At the ωB97X-D3(BJ) level, gaseous NbCl5(OH2)⁻ (doublet, anion of: aquapentachloroniobium) shows a largest Cl-Nb-O angle of 170 degrees.